Computed values

Compound; Space group; Method; Remark; ΔH_mix relative to AgCNS (R3m) and AgCNTe (R3m) [meV atom⁻¹]
Ag3C3N3TeS2; Cm; PBEsol+D3(BJ); doubtful: it includes the strain energy of another functional's geometry; 2.967